Computed values

Within PBEsol ΔSCF on r2SCAN+rVV10 geometries, a surface Ti atom (bonded to 5 N, and to N of the adsorbate; 0.1 Å below the adsorbate-free surface's top heavy atom) beside intact adsorbed Hf(NMe2)4 on TiN(100) (clean surface) (coverage 0.86 per nm²) (remark: its lab check passed, but had no case like this; its calibration, in a metal, may not carry over) is found to have a Ti 2p3/2 core-level binding energy relative to E$_{F}$ (calibrated against one experimental peak) of 454.65 eV. Within PBEsol ΔSCF on r2SCAN+rVV10 geometries, a surface Ti atom (bonded to H and 8 Si; level with the adsorbate-free surface's top heavy atom) beside adsorbed atomic H on bare TiSi$_{2}$ (001) substrate (C54 phase) (coverage 0.64 per nm²) (remark: its lab check passed, but had no case like this; the thin slab distorts; the surface is metastable, as it has a lower form; its calibration, in a metal, may not carry over) is found to have a Ti 2p3/2 core-level binding energy relative to E$_{F}$ (calibrated against one experimental peak) of 453.82 eV.